{"formula": "TlSe-type InGaTe2", "case": "Sb_Ga center, 1 out of 8", "xc": "DFT (PBEsol)", "theoretical E_LUMO − E_HOMO [eV]": 0.000}
{"formula": "wolframite indium tantalate", "sg": "P2/c, monoclinic", "case": "Pt_In center, 12.5% Pt-doped", "xc": "BEEF-vdW", "theoretical E_LUMO − E_HOMO [eV]": 0.642}
{"formula": "Fe3Al2Si3", "sg": "P-1, triclinic", "case": "Au_Al center (15-fold site), 1 out of 8", "xc": "TPSS", "theoretical E_LUMO − E_HOMO [eV]": 0.000}
{"formula": "Sn5S8Se2", "sg": "P-3m1, trigonal", "case": "Bi_Sn center (site 1 of 3), 1 out of 15", "xc": "rVV10", "theoretical E_LUMO − E_HOMO [eV]": 0.000}
{"formula": "delafossite CuAlO2", "sg": "R-3m", "case": "P substituting for Cu, 1 in 13", "xc": "sX-LDA", "theoretical E_LUMO − E_HOMO [eV]": 1.610, "total magnetic moment per cell [μB]": 2, "largest local magnetic moment (spin contribution) [μB]": 0.566}
{"formula": "beta-NaFeO2-type magnesium silicon nitride", "case": "Mo_Si center, 1 out of 8", "xc": "DD-r²SCANH", "theoretical E_LUMO − E_HOMO [eV]": 3.373, "total magnetic moment per cell [μB]": 2, "largest local magnetic moment (spin contribution) [μB]": 1.602}
{"formula": "TiSnPt2S8", "sg": "P2/m, monoclinic", "case": "neutral Sn_S center (site 4 of 4), supercell of 24 atoms", "xc": "PBE0", "theoretical E_LUMO − E_HOMO [eV]": 0.000}
{"formula": "CdO (cadmium(II) oxide)", "sg": "R3m, rhombohedral", "xc": "r²SCAN+D3(BJ)", "theoretical E_LUMO − E_HOMO [eV]": 0.123}
{"formula": "AgCu2BiF8", "sg": "I-4, tetragonal", "case": "neutral Ag_Cu center (site 2 of 2), supercell of 24 atoms", "xc": "hybrid DFT (HSE06)", "theoretical E_LUMO − E_HOMO [eV]": 0.867, "total magnetic moment per cell [μB]": 4, "largest local magnetic moment (spin contribution) [μB]": 0.828}
{"formula": "Hg5Zn2Se7", "sg": "P1", "case": "S substituting for Se (site 2 of 4), 1 in 14", "xc": "r²SCAN+SOC", "theoretical E_LUMO − E_HOMO [eV]": 0.000}
{"formula": "WSTe", "case": "neutral W_Te center in a sheet, supercell of 48 atoms", "xc": "EV93", "theoretical E_LUMO − E_HOMO [eV]": 0.135}
{"formula": "Cu2ZnSiSSe3", "sg": "Cm", "case": "Ga substituting for Zn, 1 in 4", "xc": "DFT (PBEsol)", "theoretical E_LUMO − E_HOMO [eV]": 0.000}
{"formula": "Ba3HfSn2O9", "sg": "P-3m1", "case": "V substituting for Sn, 1 in 6", "xc": "hybrid DFT (HSE06)", "theoretical E_LUMO − E_HOMO [eV]": 2.932, "total magnetic moment per cell [μB]": 1, "largest local magnetic moment (spin contribution) [μB]": 0.980}
{"formula": "BaTiNiAs2", "sg": "I-4m2, tetragonal", "xc": "DFT (LDA)", "theoretical E_LUMO − E_HOMO [eV]": 0.000}
{"formula": "Cu3P2O8", "sg": "R3, rhombohedral", "case": "Sn_P center (site 1 of 2), 1 out of 4", "xc": "hybrid DFT (HSE06)", "remark": "not the ground state", "theoretical E_LUMO − E_HOMO [eV]": 0.000, "total magnetic moment per cell [μB]": 5, "largest local magnetic moment (spin contribution) [μB]": 0.758}
{"formula": "Rb2KVOF5", "sg": "I4mm", "xc": "DD-RSH-CAM", "theoretical E_LUMO − E_HOMO [eV]": 9.287, "largest local magnetic moment (spin contribution) [μB]": 1.112}